| crystal | space group | system | theory | remark | calculated energy gap [eV] | measured |
|---|---|---|---|---|---|---|
| cubic perovskite MgRbCl₃ | - | +1% equibiaxial strain in (110), other strain components zero | DFT-HSE06 | - | 5.5 | - |
| In3Al2P3As2 | Imm2 | +1% biaxial strain in the (001) plane | WC | - | 0.7 | - |
| Cu2InSb2 | P-3m1 | on the lattice of Zn2InSb2 | DFT-HSE06 | - | 0.0 | - |
| ε-SnAg₃ | Pmmn | biaxial ε_∥ = +2%, (001) plane | SCAN+rVV10 | - | 0.0 | unstrained SnAg3 (Pmmn): band gap 0 eV (a metal, no gap) |
| monoclinic HgCd₂MgS₂Se₂ | Pm | - | mBEEF | - | 1.3 | - |
| tetragonal intermetallic BaInGa₃ | I4̄m2 | biaxial ε_∥ = +3%, (001) plane | r2SCAN-L | - | 0.0 | - |
| trigonal FrK₂F₃ (francium potassium fluoride) | P3̄m1 | ε_[0001] = -1.2%, uniaxial | DD-RSH-CAM | - | 10.8 | - |
| 3R-TaS₂ | - | biaxial ε_∥ = -2%, (0001) plane | optB88-vdW | - | 0.0 | - |
| rhombohedral CsSrF₃ (cesium strontium fluoride) | R3c | fixed CsBaF₃ cell | DD-r2SCANH+SOC | - | 11.3 | - |
| Ca2Ni3 | P-3m1 | on the lattice of Sr2Ni3 | DFT-r2SCAN | - | 0.0 | - |
| SrCa3TeS3 | Amm2 | - | DFT-r2SCAN | - | 2.1 | - |
| monoclinic Ta₂WN₃ (tantalum tungsten nitride) | Cm | - | BEEF-vdW | - | 0.0 | - |
| orthorhombic Pt₃SiGe | Cmcm | - | r2SCAN-L | - | 0.0 | - |
| orthorhombic intermetallic Hf₂Mo | Cmcm | +2% strain along the [010] axis, no transverse cell relaxation | HSE12 | - | 0.0 | - |
| cubic intermetallic MoMn₂Al | Fm3̄m | biaxial ε_∥ = -3%, (001) plane | LDA (VWN) | - | 0.0 | - |
| rhombohedral CuAlS₂ (copper aluminum sulfide) | R3̄m | - | DFT-HSE06 | - | 2.5 | CuAlS2 (chalcopyrite, I-42d): band gap 3.49 eV (direct) |
| chalcopyrite SnCdP₂ | I4̄2d | - | HISS | - | 1.7 | band gap 1.17 eV (chalcopyrite) |
| orthorhombic Ge₄Se₂STe | Cmmm | - | mTASK | doubtful: the gap is so narrow that the bands may be crossed or inverted | 0.1 | - |
| cubic LaSc₃S₄ (lanthanum scandium sulfide) | Pm3̄m | biaxial ε_∥ = -1.5%, (001) plane | HSE12 | - | 0.0 | - |
| TaIrSi | F-43m | - | DD-RSH-CAM | - | 1.3 | - |
| rhombohedral GeSc₂S₄ | R3m | - | optB88-vdW | - | 0.3 | - |
| tetragonal AgGaGe₅ (silver gallium germanide) | P4/mmm | - | WC | - | 0.0 | - |
| trigonal Ga₇InSe₆S₂ | P3m1 | ε_[112̄0] = -2%, uniaxial | HSEsol+SOC | - | 1.8 | - |
| ScGe2SbSeS4 | Cm | - | HSE12+SOC | - | 1.8 | - |